{"compound": "Co6Ga2Al intermetallic", "space_group": "C2/m, no. 12", "method": "HSEsol", "DOS within ~0.2 eV of E_F [states/eV per atom]": 0.220, "degree of spin polarisation around E_F [%]": -19.62, "max. atomic spin moment m_s [μ_B]": 1.907}
{"compound": "Mn3Al3SiGe2", "space_group": "Fmm2, no. 42", "method": "DFT (PBEsol)", "cell volume per atom [Å³ per atom]": 12.5}
{"compound": "Ga6TeSe2S3", "space_group": "P3m1, no. 156", "method": "DFT (LDA)", "cell volume per atom [Å³ per atom]": 22.7}
{"compound": "TiFeIrZn intermetallic", "space_group": "F-43m, no. 216", "system": "↑↑↓↓ spin order", "method": "hybrid DFT (HSE06)", "remark": "doubtful", "energy relative to the FM-initialized state [meV per Fe atom]": -257.5}
{"compound": "Ni12AlAgCu2", "space_group": "P-1", "system": "+3% biaxial strain in the (010) plane", "method": "DFT (r2SCAN)", "distance from silver to the furthest atom in its first coordination sphere [angstrom]": 2.624, "strain perpendicular to the (010) plane [%]": -3.283}
{"compound": "NiHf", "space_group": "Pm-3m", "system": "on the lattice of NiTi", "method": "mBEEF", "magnetic moment per atom [Bohr magnetons per atom]": 0.00}
{"compound": "sodium calcium beryllium fluoride (Na2CaBe2F8)", "space_group": "R-3m, no. 166", "method": "PET-MAD-S 1.6 (machine-learned potential)", "G_VRH [GPa]": 21.92, "E_VRH [GPa]": 58.79, "elastic modulus C11 [GPa]": 94.03, "elastic modulus C12 [GPa]": 43.56, "elastic modulus C13 [GPa]": 36.89, "elastic modulus C33 [GPa]": 135.6}
{"compound": "calcium nickel nitride (Ca2NiN2)", "space_group": "C2/m, no. 12", "system": "uniaxial strain ε = -0.5% along [010]", "method": "vdW-DF3-opt1", "DOS within ~0.2 eV of E_F [states/eV per atom]": 0.369}
{"compound": "niobium gallium carbide (Nb5Ga2C3)", "space_group": "R-3m, no. 166", "method": "DFT (PBEsol)", "cell volume per atom [Å³ per atom]": 13.5}
{"compound": "MgGeAs2", "space_group": "P-4m2, no. 115", "method": "PET-OMat-S (machine-learned potential)", "elastic modulus C44 [GPa]": 30.39, "isotropic Poisson ratio (VRH)": 0.298, "v_L (polycrystal) [km s⁻¹]": 4.494, "shear sound speed (polycrystalline) [km s⁻¹]": 2.412, "θ_D from elastic constants [K]": 272.0}
{"compound": "cadmium mercury zinc sulfide (Cd3Hg2ZnS6)", "space_group": "P3m1, no. 156", "method": "DFT (PBEsol)", "remark": "without LO-TO splitting", "highest optical phonon frequency at Γ [cm^-1]": 321}
{"compound": "KBe2BO3F2", "space_group": "R32", "system": "started as R32", "measured": "density 2.41 g/cm³ (single crystal), a = 4.427, c = 18.744 Å", "method": "DFT (r2SCAN)", "theoretical density [g cm⁻³]": 2.448, "average distance from each atom to its closest neighbor [angstrom]": 1.591, "unit-cell edge length a [angstrom]": 4.431, "c-axis lattice parameter [angstrom]": 18.43, "smallest separation between any beryllium atom and another atom [angstrom]": 1.523}
{"compound": "Mg3HfIr8 intermetallic", "space_group": "P3m1, no. 156", "method": "rev-vdW-DF2", "remark": "doubtful: it includes the strain energy of another functional's geometry", "enthalpy of formation [eV atom⁻¹]": -0.38}
{"compound": "Sr4N2HBr", "space_group": "R-3m, no. 166", "method": "TASK", "average electron effective mass [m_0]": 0.90}
{"compound": "MnNi2 intermetallic", "space_group": "Pnma, no. 62", "method": "DFT (PBEsol)", "theoretical density [g cm⁻³]": 8.835, "average distance from each atom to its closest neighbor [angstrom]": 2.463, "unit-cell edge length a [angstrom]": 4.969, "b-axis lattice constant [angstrom]": 3.509, "c-axis lattice parameter [angstrom]": 7.431, "mean distance d_avg of the 12 nearest atoms from the Ni site [angstrom]": 2.480}
{"compound": "C4H10F4GeS2", "space_group": "P21/c, no. 14", "method": "r²SCAN+rVV10+SOC", "calculated direct gap E_g,dir [eV]": 5.044}